gaseous SiH3(OAc)⁻, doublet, anion of: (acetato)silane; ωB97X-D3(BJ) (remark: the ion is at best metastable); smallest ∠(H–Si–O): 91 °; widest H–Si–O angle: 164 °; O–Si–O angle: 73 °